Computed values

conversion of surface-bound MoF5 and BH2 into surface-bound MoF4 and BH2F on Mo(110); r2SCAN+rVV10//rev-vdW-DF2 (remark: the same calculation in rev-vdW-DF2 missed its lab check; the saddle is only one stage's, and another may be higher; DFT didn't follow the whole path); ETS − EIS, with the reactants adsorbed separately as the initial state: 0.83 eV
the reaction Rh(CH2CHCHCH2)(Cp)* + O* → Rh(CH2CHCHCH2)* + cyclo[CH(O)CHCHCHCH]* on Rh(111); r2SCAN+rVV10//rev-vdW-DF2 (remark: the same calculation in rev-vdW-DF2 missed its lab check; a lower path, on which other bonds change too, may exist; only an estimate, as no saddle converged; the slab's lower magnetic state isn't used); ETS − EIS, with the reactants adsorbed separately as the initial state: 1.61 eV
BCl* + H* → HCl* + B* on Ru(0001); r2SCAN+rVV10//rev-vdW-DF2 (remark: the same calculation in rev-vdW-DF2 missed its lab check; only an estimate, as no saddle converged); ETS − EIS, with the reactants adsorbed separately as the initial state: 2.13 eV
H transfer from H2O2* to Me-amd* to form HMe-amd* and OOH* on Ir(111), HMe-amd: N,N'-dimethylacetamidine, Me-amd: N,N'-dimethylacetamidinate; optB88-vdW//rev-vdW-DF2 (remark: the same calculation in rev-vdW-DF2 missed its lab check; the top lies below the separated reactants or products); ETS − EIS, with the reactants adsorbed separately as the initial state: 0.04 eV
CH3C(O)CHC(O)CH2O* + O* → CH3C(O)CHC(O)CHO* + OH* on Cu(111); r2SCAN+rVV10//rev-vdW-DF2 (remark: the same calculation in rev-vdW-DF2 missed its lab check); ETS − EIS, with the reactants adsorbed separately as the initial state: 0.89 eV